Simulation summary

r2SCAN+rVV10 with HSE06 band edges gives F-43m SiC(110) on Fm-3m K2Se(110) a valence-band edge of the film above that of the substrate of 0.325 eV and a conduction-band edge of the film above that of the substrate of -0.412 eV.

r2SCAN+rVV10 with HSE06 band edges gives cubic Mg$_{2}$Ge(110) covered by rhombohedral CuRhO$_{2}$(10$\bar{1}$4) a valence-band edge of the film above that of the substrate of -0.964 eV and a conduction-band edge of the film above that of the substrate of 0.905 eV.

r2SCAN+rVV10 with HSE06 band edges predicts that rhombohedral Al$_{2}$O$_{3}$(01$\bar{1}$2) covered by trigonal SrSb$_{2}$O$_{6}$(10$\bar{1}$1) has a valence-band edge of the film above that of the substrate of -0.292 eV and a conduction-band edge of the film above that of the substrate of -3.63 eV.

r2SCAN+rVV10 with HSE06 band edges predicts that rhombohedral YI$_{3}$(0001) covered by wurtzite-kesterite Ag$_{2}$ZnSiS$_{4}$(010) has a valence-band edge of the film above that of the substrate of 0.138 eV and a conduction-band edge of the film above that of the substrate of -0.261 eV.

r2SCAN+rVV10 with HSE06 band edges predicts that cubic SnF$_{3}$(100) covered by cubic GeTe(100) has a valence-band edge of the film above that of the substrate of 3.70 eV and a conduction-band edge of the film above that of the substrate of 0.0100 eV.

r2SCAN+rVV10 with HSE06 band edges predicts that cubic LaP(100) covered by cubic GaN(110), lattice match 2 has a valence-band edge of the film above that of the substrate of -1.48 eV and a conduction-band edge of the film above that of the substrate of 1.45 eV.

r2SCAN+rVV10 with HSE06 band edges predicts that P42/mnm SnO2(101) on P42/mnm TiO2(100) has a valence-band edge of the film above that of the substrate of -0.333 eV and a conduction-band edge of the film above that of the substrate of -0.855 eV.

r2SCAN+rVV10 with HSE06 band edges gives tetragonal BaAl$_{2}$Te$_{4}$(100) covered by cubic CaO(100) a valence-band edge of the film above that of the substrate of 0.406 eV and a conduction-band edge of the film above that of the substrate of 3.71 eV.

r2SCAN+rVV10 with HSE06 band edges predicts that cubic Y$_{3}$Al$_{5}$O$_{12}$(110) covered by tetragonal AlInAs$_{2}$(100) [zincblende (110)], lattice match 2 has a valence-band edge of the film above that of the substrate of 3.00 eV and a conduction-band edge of the film above that of the substrate of -1.85 eV.

r2SCAN+rVV10 with HSE06 band edges predicts that Pnma Sb2Se3(100) on F-43m InP(100), fit 2 has a valence-band edge of the film above that of the substrate of -0.347 eV and a conduction-band edge of the film above that of the substrate of -0.388 eV.

r2SCAN+rVV10 with HSE06 band edges gives columbite-type CaNb$_{2}$O$_{6}$(010) covered by rhombohedral AlF$_{3}$(01$\bar{1}$2) a valence-band edge of the film above that of the substrate of -2.41 eV and a conduction-band edge of the film above that of the substrate of 3.05 eV.

r2SCAN+rVV10 with HSE06 band edges gives cubic BaO(100) covered by orthorhombic CsPbBr$_{3}$(010) a valence-band edge of the film above that of the substrate of 0.154 eV and a conduction-band edge of the film above that of the substrate of -1.41 eV.

r2SCAN+rVV10 with HSE06 band edges gives trigonal MgAl$_{2}$C$_{2}$(0001) covered by orthorhombic Ca$_{3}$GeO(110) a valence-band edge of the film above that of the substrate of 0.937 eV and a conduction-band edge of the film above that of the substrate of -0.980 eV.

r2SCAN+rVV10 with HSE06 band edges gives I4/mmm Sr4P2O(001) on P63/mmc MoSe2(0001) a valence-band edge of the film above that of the substrate of 0.602 eV and a conduction-band edge of the film above that of the substrate of 1.11 eV.

r2SCAN+rVV10 with HSE06 band edges predicts that F-43m InAs(110) on P42/mnm GeO2(110) has a valence-band edge of the film above that of the substrate of 2.69 eV and a conduction-band edge of the film above that of the substrate of -0.764 eV.

r2SCAN+rVV10 with HSE06 band edges gives hexagonal MoTe$_{2}$(0001) covered by hexagonal In$_{2}$Se$_{3}$(10$\bar{1}$0) a valence-band edge of the film above that of the substrate of -0.894 eV and a conduction-band edge of the film above that of the substrate of -0.238 eV.

r2SCAN+rVV10 with HSE06 band edges gives rhombohedral BaSiF$_{6}$(10$\bar{1}$0) covered by cubic NaF(100) a valence-band edge of the film above that of the substrate of 1.09 eV and a conduction-band edge of the film above that of the substrate of -0.394 eV.

r2SCAN+rVV10 with HSE06 band edges predicts that P4/nmm LiOH(001) on F-43m GaAs(100) has a valence-band edge of the film above that of the substrate of -3.78 eV and a conduction-band edge of the film above that of the substrate of 1.10 eV.

r2SCAN+rVV10 with HSE06 band edges gives tetragonal CuGaS$_{2}$(110) covered by orthorhombic LiC(101), lattice match 3 a valence-band edge of the film above that of the substrate of -2.41 eV and a conduction-band edge of the film above that of the substrate of 0.0486 eV.

r2SCAN+rVV10 with HSE06 band edges gives β-TeO$_{3}$(01$\bar{1}$2) covered by cubic MgTe$_{2}$(100) a valence-band edge of the film above that of the substrate of 1.96 eV and a conduction-band edge of the film above that of the substrate of 0.558 eV.

r2SCAN+rVV10 with HSE06 band edges gives a tetragonal barium titanate (110)/monoclinic PrCuS2(110) junction (remark: 4f levels left out) a valence-band edge of the film above that of the substrate of -2.97 eV and a conduction-band edge of the film above that of the substrate of -1.74 eV.

r2SCAN+rVV10 with HSE06 band edges gives stannite-type Ag$_{2}$ZnSnS$_{4}$(001) covered by cubic ZnSe(100) a valence-band edge of the film above that of the substrate of 0.929 eV and a conduction-band edge of the film above that of the substrate of 1.95 eV.

r2SCAN+rVV10 with HSE06 band edges predicts that cubic SrTiO$_{3}$(100) covered by cubic CaF$_{2}$(111), lattice match 3 has a valence-band edge of the film above that of the substrate of -2.89 eV and a conduction-band edge of the film above that of the substrate of 3.27 eV.

r2SCAN+rVV10 with HSE06 band edges predicts that tetragonal BaTiO$_{3}$(110) covered by tetragonal Ba$_{2}$ZrO$_{4}$(001), lattice match 2 has a valence-band edge of the film above that of the substrate of 1.12 eV and a conduction-band edge of the film above that of the substrate of 2.45 eV.

r2SCAN+rVV10 with HSE06 band edges predicts that cubic CaF$_{2}$(110) covered by tetragonal BaTiO$_{3}$(110) has a valence-band edge of the film above that of the substrate of 3.11 eV and a conduction-band edge of the film above that of the substrate of -3.10 eV.

r2SCAN+rVV10 with HSE06 band edges gives rhombohedral CaMgC$_{2}$O$_{6}$(10$\bar{1}$4) covered by rhombohedral BaTiF$_{6}$(01$\bar{1}$2) a valence-band edge of the film above that of the substrate of -2.60 eV and a conduction-band edge of the film above that of the substrate of -3.16 eV.

r2SCAN+rVV10 with HSE06 band edges predicts that Fm-3m Rb2TeCl6(110) on F-43m GaAs(110) has a valence-band edge of the film above that of the substrate of -2.45 eV and a conduction-band edge of the film above that of the substrate of -0.679 eV.

r2SCAN+rVV10 with HSE06 band edges gives tetragonal Sr$_{2}$TiO$_{4}$(001) covered by cubic ScNiSb(100) a valence-band edge of the film above that of the substrate of 2.82 eV and a conduction-band edge of the film above that of the substrate of -0.359 eV.

r2SCAN+rVV10 with HSE06 band edges gives orthorhombic Ca$_{2}$SnO$_{4}$(010) covered by tetragonal SnO$_{2}$(101), lattice match 3 a valence-band edge of the film above that of the substrate of -0.187 eV and a conduction-band edge of the film above that of the substrate of -1.81 eV.

r2SCAN+rVV10 with HSE06 band edges predicts that P63/mmc MoS2(0001) on P4/nmm CaHCl(001) has a valence-band edge of the film above that of the substrate of 1.44 eV and a conduction-band edge of the film above that of the substrate of -2.04 eV.

r2SCAN+rVV10 with HSE06 band edges predicts that tetragonal NaMgAs(001) covered by cubic Y$_{2}$Ti$_{2}$O$_{7}$(100) has a valence-band edge of the film above that of the substrate of -3.08 eV and a conduction-band edge of the film above that of the substrate of -0.336 eV.

r2SCAN+rVV10 with HSE06 band edges gives I4/mmm Li2CN2(101) on P42/mnm TiO2(100), fit 2 a valence-band edge of the film above that of the substrate of 1.52 eV and a conduction-band edge of the film above that of the substrate of 3.07 eV.